First-principles data

compound  symmetry  theory  cell volume per atom [Å^3/atom]
hexagonal SrNbB₄  P6/mmm, No. 191  GGA-PBE  11.2
tetragonal ScCu₂Si₂  I4/mmm, No. 139  BEEF-vdW  14.8